Ag2CdSiSe3S in Cm by HSEsol -> theoretical least direct gap 1.54 eV, theoretical band gap with spin-orbit coupling 1.44 eV, density 5.40 g/cm³, energy above competing phases 25 meV/atom
Zr<sub>2</sub>ScRbO<sub>2</sub>N<sub>2</sub> in P6<sub>3</sub>mc by r²SCAN -> formation energy -2.39 eV/atom
Th<sub>3</sub>GaIn<sub>2</sub>CsTe<sub>3</sub> in C2/m by HSE -> theoretical band gap 0.00 eV
BeCO<sub>3</sub> in P3<sub>1</sub>21, (01-12) facet by band alignment in G0W0 (on r2SCAN's bands) -> ionisation energy by G0W0 at the most stable face 10.37 eV, electron affinity by G0W0 at the most stable face 0.30 eV